Calculated properties

vdW-DF-cx gives Sn₅SbAs₆ (Cm) ((100) in-plane biaxial strain of -1%) a calculated band gap of 0.00 eV.
GGA-PBEsol gives the iridium platinum palladium silicide Ir₂Pt₃PdSi₃ (Amm2) a volume of 14.2 Å³ per atom.